Calculated properties

formula & symmetry & case & method & result \\
\hline
NiSnBr6 & R3 & - & rev-vdW-DF2 & volume 28.3 Å³/atom \\
YGaAlN3 & P3m1 & - & r²SCAN & electron band mass 0.42 m0 \\
zinc-blende GeSi & - & - & MACE-MPA-0 (machine-learned potential) & arithmetic mean of the Voigt and Reuss shear moduli 42.90 GPa; VRH-averaged elastic modulus E 108.2 GPa; energy per atom referenced to the P3m1 structure 7.37 meV/atom \\
trigonal CGe$_{2}$Sn$_{3}$ & P3m1, no. 156 & - & PET-OMat-S (machine-learned potential) & arithmetic mean of the Voigt and Reuss shear moduli 28.16 GPa; VRH-averaged elastic modulus E 71.77 GPa; elastic stiffness c11 88.25 GPa; elastic stiffness c12 35.37 GPa; elastic stiffness c13 29.17 GPa; elastic stiffness c33 115.3 GPa \\
hexagonal MoN$_{2}$Ti & P$\bar{6}$m2, no. 187 & - & WC & bulk modulus B 270 GPa \\
tetragonal CoCuPtTi & P4mm, no. 99 & - & GGA-PBEsol & enthalpy of formation -0.28 eV atom⁻¹ \\
orthorhombic Mg$_{7}$S$_{6}$Se & Imm2, no. 44 & - & r²SCAN & enthalpy of formation -1.62 eV atom⁻¹ \\
AsFe$_{2}$I & - & isolated sheet, +1% uniaxial strain in its plane, at right angles to a shortest lattice vector, other dimensions held & HSE & maximum spin magnetic moment on a single atom 3.228 μ_B \\